Calculated properties

W4PS5Se2 in Cm, no. 8, middle pair by PBE+D3(BJ) => energy change ΔE on forming the pair from isolated defects 0.161 eV
Zn9Te8Cl in Cm, no. 8, close dopant pair by PBE+D4+U (remark: doubtful: it includes the strain energy of another functional's geometry) => energy change ΔE on forming the pair from isolated defects -1.519 eV
In2Ga6Te2SbSe5 in P3m1, no. 156, middle pair by LDA (remark: doubtful: it includes the strain energy of another functional's geometry) => energy change ΔE on forming the pair from isolated defects 0.466 eV
Ge4CoSi11 in Cm, middle pair by SevenNet-l3i5 (machine-learned potential) => energy change ΔE on forming the pair from isolated defects 0.192 eV
InGe14Si3 in P3, far pair by r2SCAN (remark: doubtful: the cell, or its vacuum, may be too small for this result) => energy change ΔE on forming the pair from isolated defects 0.137 eV
Si7Sb in Amm2, middle pair by GFN1-xTB (tight binding) => energy change ΔE on forming the pair from isolated defects 0.329 eV
ordered Hg4.5Zn4.5PS8 in Cm, no. 8, close dopant pair by CHGNet 0.3.0+D3(BJ) (machine-learned potential) => energy change ΔE on forming the pair from isolated defects 0.447 eV
ordered Ge4.5Si12.5P in Cm, no. 8, distant dopant pair by r2SCAN => energy change ΔE on forming the pair from isolated defects -0.052 eV